[HSE06 + spin-orbit coupling] SrAg2SiSe2S2 [C2]: thermopower S (undoped, best-conducting direction, 900 K) = -204 μV/K, 900 K undoped thermopower along the axis of second-highest σ = -50 μV/K, intrinsic Seebeck coefficient along the least conductive principal axis at 900 K = -238 μV/K
[r²SCAN+rVV10] MgCdZn2Te4 [I-42m], at 300 K: a-axis κph within one 100 nm crystallite = 3.0 W/m-K, κL along b in a single 100 nm grain = 3.0 W/m-K, lattice thermal conductivity along the c axis within a single 100 nm grain = 2.4 W/m-K
[r²SCAN+rVV10] BiGa2Se4 [P4/nnc]: root mean square atomic displacement (Bi, ∥ c, 298 K) = 0.111 Å, square root of the mean-square displacement (MSD) of Bi along an axis normal to c at 298 K = 0.117 Å, root mean square atomic displacement (Ga, ∥ c, 298 K) = 0.090 Å, square root of the mean-square displacement (MSD) of Ga along an axis normal to c at 298 K = 0.121 Å, root mean square atomic displacement (Se, ∥ c, 298 K) = 0.107 Å, square root of the mean-square displacement (MSD) of Se along an axis normal to c at 298 K = 0.113 Å
[r2SCAN meta-GGA] LiAg3Ir2O6 [C2/m, #12], at 300 K: median speed of heat-carrying phonons along the lowest-κ direction = 1.4 km s⁻¹, median relaxation time of heat-carrying phonons along the lowest-κ direction = 7.2 ps